DFT results

RPBE on rescaled r2SCAN geometries run on Al3Hf [I4/mmm], free-standing 1.99 nm thick (001) film, D022 structure, 9 atomic layers, both faces Al-terminated (remark: not checked against measurements) finished: per-atom excess energy E_exc vs. bulk (0 K, extra atoms vs. Al metal) = 0.127 eV atom⁻¹, surface energy per nominal area at 0 K (excess atoms referenced to Al metal) = 1.16 J m-2